1. BiFeO2S (P4mm), Bi_{Fe}×, 30-atom simulation cell: LDA total magnetic moment per cell 5 μB, maximum local spin moment 3.808 μB
2. In5GaPAs5 (P3m1), As_{In}× (site 5 of 5), 36-atom simulation cell: LDA total magnetic moment per cell 0.090 μB, maximum local spin moment 0.021 μB
3. TlBiTe2 (R-3m), Zn substituting for Tl, 1 in 7: PBE (remark: doubtful) total magnetic moment per cell 0.241 μB, maximum local spin moment 0.058 μB
4. CdMg3O4 (P-4m2), Cu_{Mg} (site 2 of 2), 1 out of 12: LDA (remark: doubtful: the run may have ended in a false, metastable or unconverged electronic or spin state) total magnetic moment per cell 0.000 μB, maximum local spin moment 0.000 μB
5. WMoSe4 (P-6m2), H_{i}×, 24-atom simulation cell: HSE06 (remark: doubtful) total magnetic moment per cell 0.500 μB, maximum local spin moment 0.149 μB
6. Li2TaNbO6 (R3), Vac_{Li}× (site 1 of 2), 40-atom simulation cell: PBEsol total magnetic moment per cell 0.999 μB, maximum local spin moment 0.085 μB
7. C (Fmmm), P_{C}, 1 out of 48: optB88-vdW (remark: doubtful: the moment doesn't fit the electron count, so bands are partly filled on this k-mesh) total magnetic moment per cell 0.555 μB, maximum local spin moment 0.049 μB
8. L12 NiPt3 (Pm-3m), neutral O interstitial, 32-atom cell: HSE06 (remark: doubtful: the k-mesh, or the interpolation on it, may be too coarse) total magnetic moment per cell 17.52 μB, maximum local spin moment 1.489 μB
9. Pb5Zr3Ti2O15 (Cm), Al_{Pb} (site 3 of 5), 1 out of 5: PBEsol total magnetic moment per cell 1 μB, maximum local spin moment 0.092 μB
10. Sc2H3F3 (R32), O_{F}, 1 out of 12: PBE total magnetic moment per cell 1 μB, maximum local spin moment 0.160 μB
11. Ga3AlAs4 (P3m1), Vac_{As}× (site 1 of 4), 32-atom simulation cell: HSE06 (remark: doubtful) total magnetic moment per cell 0.500 μB, maximum local spin moment 0.040 μB
12. Al2Ga2PSb3 (Amm2), P_{i}×, 32-atom simulation cell: LDA (remark: doubtful: the moment doesn't fit the electron count, so bands are partly filled on this k-mesh) total magnetic moment per cell 0.852 μB, maximum local spin moment 0.343 μB
13. MoO3-II, F_{O} (site 2 of 3), 4.17% F doping: r²SCAN+rVV10 (remark: doubtful: the moment doesn't fit the electron count, so bands are partly filled on this k-mesh) total magnetic moment per cell 0.556 μB, maximum local spin moment 0.062 μB
14. MgGeN2 (R3m), N_{i}×, 28-atom simulation cell: PBE total magnetic moment per cell 1 μB, maximum local spin moment 0.429 μB
15. MgCdSn2O6 (R3), neutral Sn vacancy (site 1 of 2), 40-atom cell: PBE total magnetic moment per cell 4 μB, maximum local spin moment 0.494 μB
16. ZnTlGaO4 (R3m), Fe_{Zn}, 1 out of 4: PBEsol (remark: doubtful: the moment doesn't fit the electron count, so bands are partly filled on this k-mesh) total magnetic moment per cell 4.723 μB, maximum local spin moment 3.803 μB
17. Al2AsSb (P1), Se_{As} (site 3 of 3), 1 out of 6: PBEsol (remark: doubtful) total magnetic moment per cell 0.084 μB, maximum local spin moment 0.005 μB
18. CdBe3SSe3 (R3m), neutral Cd-on-S antisite, 32-atom cell: PBEsol (remark: doubtful) total magnetic moment per cell 1.998 μB
19. GaAlB4N6 (Cm), Sn_{Al}, 1 out of 6: r²SCAN+rVV10 total magnetic moment per cell 1 μB, maximum local spin moment 0.194 μB
20. MgZnCl4, Cu_{Zn} in a sheet, 25% Cu doping: RPBE+U total magnetic moment per cell 1 μB, maximum local spin moment 0.675 μB
21. SnF4 (I4/mmm), In_{Sn}, 1 out of 5: LDA total magnetic moment per cell 1 μB, maximum local spin moment 0.249 μB
22. MgZnO2 (P3m1), N_{O} (site 4 of 6), 5.56% N doping: LDA (remark: doubtful: the moment doesn't fit the electron count, so bands are partly filled on this k-mesh) total magnetic moment per cell 0.839 μB, maximum local spin moment 0.392 μB
23. ScInN2 (R-3m), neutral In vacancy, 28-atom cell: WC (remark: doubtful) total magnetic moment per cell 0.279 μB, maximum local spin moment 0.034 μB
24. Bi2S3, P_{S} (3-fold site) in a sheet, 8.33% P doping: LDA total magnetic moment per cell 0.985 μB, maximum local spin moment 0.327 μB